r2SCAN + T-matrix and Boltzmann transport predicts that Sb_Zn in zinc indium gallium oxide (ZnInGaO4) (R3m, rhombohedral) (ordered host, 1×10²⁰ defects per cm³ in charge state +3, excluding free-carrier scattering) (remark: this method missed its lab check on dopants that give free carriers; the defect's scattering is probably a little low; the real, disordered material conducts heat much less well) has a mean defect-induced phonon scattering rate at 0.5 THz of 0.052 ns⁻¹.

PBEsol (partly with r2SCAN force constants) + T-matrix and Boltzmann transport predicts that interstitial N in 4H-SiC (P63mc) (4H polytype, charge -1, no free-carrier scattering, 1e20 defects/cm³) (remark: the same calculation in r2SCAN missed its lab check on dopants that give free carriers; the defect's scattering is probably a little low; from a small supercell, whose images affect the defect strongly) has a mean defect-induced phonon scattering rate at 2 THz of 1.7 ns⁻¹, a mean defect-induced phonon scattering rate at 3 THz of 28 ns⁻¹, a mean defect-induced phonon scattering rate at 4 THz of 230 ns⁻¹, a mean defect-induced phonon scattering rate at 6 THz of 58 ns⁻¹, a mean defect-induced phonon scattering rate at 8 THz of 100 ns⁻¹ and a mean defect-induced phonon scattering rate at 12 THz of 83 ns⁻¹.